Computed values

When CsO [Immm] (+2% biaxial strain in the (100) plane) is calculated with PBEsol, the longest Cs–neighbour distance in the first coordination sphere is 3.159 Å and the strain along the (100) plane normal is -1.600 %.
When Cs4HFBr2 [Cmmm] is calculated with PBE, the longest Cs–neighbour distance in the first coordination sphere is 3.053 Å.
When CsBa [C2/m, monoclinic] (+1% uniaxial strain along [010]) is calculated with PBEsol, the longest Cs–neighbour distance in the first coordination sphere is 5.189 Å and the ⟨ε⊥⟩ is -0.302 %.
When Cs2Au2Br5Cl [Fmm2, orthorhombic] (-3% biaxial strain in the (001) plane) is calculated with PBE, the longest Cs–neighbour distance in the first coordination sphere is 4.058 Å and the strain along the (001) plane normal is 1.852 %.
We ran PBE on Cs2TeSe2 [Cmc21, orthorhombic] (-0.8% uniaxial strain along [010]) and found that its longest Cs–neighbour distance in the first coordination sphere is 4.215 Å and its ⟨ε⊥⟩ is 0.251 %.
We ran r2SCAN on CsO3Cl [Pnma, orthorhombic] (+1.2% biaxial strain in the (001) plane) and found that its longest Cs–neighbour distance in the first coordination sphere is 3.355 Å.
We ran PBE on Cs2MnSnTe4 [Fddd, orthorhombic] and found that its longest Cs–neighbour distance in the first coordination sphere is 4.196 Å.
When CsCdClI2 [Pmmm, orthorhombic] (+1% biaxial strain in the (010) plane) is calculated with PBE, the longest Cs–neighbour distance in the first coordination sphere is 4.532 Å and the strain along the (010) plane normal is -0.550 %.
When CsAlSeTe [Fmmm] (-1.5% uniaxial strain along [010]) is calculated with PBE, the longest Cs–neighbour distance in the first coordination sphere is 3.907 Å and the ⟨ε⊥⟩ is 0.344 %.
When Cs2Sn2Br3I3 [Pmmm, orthorhombic] (+0.75% biaxial strain in the (001) plane) is calculated with PBE, the longest Cs–neighbour distance in the first coordination sphere is 4.521 Å and the strain along the (001) plane normal is -0.221 %.
We ran PBEsol on CsAuBr2Cl [Cm, monoclinic] (-1% biaxial strain in the (100) plane) and found that its longest Cs–neighbour distance in the first coordination sphere is 3.915 Å and its strain along the (100) plane normal is 1.030 %.
We ran r2SCAN on Cs2Te3 [Cmc21, orthorhombic] and found that its longest Cs–neighbour distance in the first coordination sphere is 4.154 Å.
We ran PBE on CsRbFe4As4 [Cmmm] (-1.2% biaxial strain in the (100) plane) and found that its longest Cs–neighbour distance in the first coordination sphere is 3.744 Å and its strain along the (100) plane normal is 0.649 %.
When CsSnBr2I [Amm2, orthorhombic] is calculated with PBEsol, the longest Cs–neighbour distance in the first coordination sphere is 4.231 Å.
We ran PBE on CsLaZr2O6 [Amm2, orthorhombic] (-3% uniaxial strain along [010]) and found that its longest Cs–neighbour distance in the first coordination sphere is 3.717 Å and its ⟨ε⊥⟩ is 0.766 %.
When CsCu2Br3 [Cmcm, orthorhombic] (-1.2% biaxial strain in the (001) plane) is calculated with PBE, the longest Cs–neighbour distance in the first coordination sphere is 3.813 Å and the strain along the (001) plane normal is 0.987 %.
We ran PBEsol on Cs2PbO3 [Cmc21, orthorhombic] (at 2 GPa) and found that its longest Cs–neighbour distance in the first coordination sphere is 3.258 Å and its relative volume variation is -4.297 %.
We ran PBEsol on CsNbWO6 [Imma] (+4.5% biaxial strain in the (100) plane) and found that its longest Cs–neighbour distance in the first coordination sphere is 3.916 Å and its strain along the (100) plane normal is -1.761 %.
We ran PBE on Cs3KAg2Sb2 [Pm, monoclinic] (+1.5% biaxial strain in the (001) plane) and found that its longest Cs–neighbour distance in the first coordination sphere is 4.786 Å and its strain along the (001) plane normal is -1.877 %.
We ran PBEsol on Cs2Ni3P2I2 [Fmm2, orthorhombic] (-0.5% biaxial strain in the (100) plane) and found that its longest Cs–neighbour distance in the first coordination sphere is 3.860 Å and its strain along the (100) plane normal is 0.357 %.
When CsNaCd8Bi6 [Pmmm, orthorhombic] (+0.75% biaxial strain in the (001) plane) is calculated with PBE, the longest Cs–neighbour distance in the first coordination sphere is 4.945 Å and the strain along the (001) plane normal is -1.157 %.
We ran PBEsol on CsBSe3 [P21/c, monoclinic] (-3% uniaxial strain along [010]) and found that its longest Cs–neighbour distance in the first coordination sphere is 4.030 Å and its ⟨ε⊥⟩ is 1.053 %.